optB88-vdW//rev-vdW-DF2 gives Rh(EtCp)(CO)2 adsorbed on Rh(111) precovered with 10.2 O per nm² (surface cell area 1.57 nm²) (remark: the same calculation in rev-vdW-DF2 missed its lab check on clean surfaces) an E$_{ads}$ (negative if bound) of -2.50 eV. HSE06-D3//r2SCAN+rVV10 predicts that Si2H6 adsorbed on Si(111), with one Cl on each top Si atom (coverage 0.87 per nm², intact) (remark: not checked against measurements; at best metastable, as a reacted form is lower in r2SCAN+rVV10) has an adsorption energy E$_{ads}$ (negative = exothermic) of -0.28 eV. optB88-vdW//rev-vdW-DF2 predicts that HCHO on (CH$_3$)$_3$CN-precovered Mo(110) (2.9 (CH$_3$)$_3$CN/nm²) (surface cell area 1.75 nm²) (remark: the same calculation in rev-vdW-DF2 missed its lab check on clean surfaces) has an E$_{ads}$ (negative if bound) of -2.12 eV. r2SCAN+rVV10//rev-vdW-DF2 gives CH$_3$CHCH$_2$ adsorbed on the Al-terminated NiAl(100) surface (remark: the same calculation in rev-vdW-DF2 missed its lab check) an E$_{ads}$ (negative if bound) of -1.80 eV and an E$_f$ (vs. CH$_4$(g), H$_2$(g)) of 1.36 eV. optB88-vdW//rev-vdW-DF2 gives atomic I adsorbed on Si-terminated CoSi2(111) precovered with 4.0 (Cp) per nm² (surface cell area 1.49 nm²) (remark: the same calculation in rev-vdW-DF2 missed its lab check on clean surfaces; the layer rearranges into a higher form than its reference, and a lower one may exist; the layer has a lower arrangement that the search missed) an E$_{ads}$ (negative if bound) of -2.30 eV. r2SCAN+rVV10 predicts that SiH$_2$I$_2$ adsorption on GaN(0001) covered by OH on 0.75 and H$_2$O on 0.25 of the top Ga atoms (coverage 0.95 × 10¹⁴ cm⁻², molecular state) (remark: not checked against measurements; the slab has an unscreened polarization field; the surface is metastable, as it has a lower form; at best metastable, as a reacted form is lower in r2SCAN+rVV10; a bond of the surface opens) has an adsorption energy E$_{ads}$ (negative = exothermic) of -0.84 eV. rev-vdW-DF2 predicts that HF/Ir(100) (remark: this method missed its lab check) has an E$_{ads}$ (negative if bound) of -0.18 eV. rev-vdW-DF2 predicts that Ru(cymene)(chd) adsorbed on Ru(10-15) precovered with 5.9 CO per nm² (1.69 nm² cell, chd: 1,3-cyclohexadiene, cymene: p-cymene) (remark: this method missed its lab check on clean surfaces; an adsorbate's ring lies on the surface, and has nearly left its metal) has an E$_{ads}$ (negative if bound) of -4.26 eV and an adsorption energy penalty vs. the clean surface (positive = weaker binding) of 1.41 eV.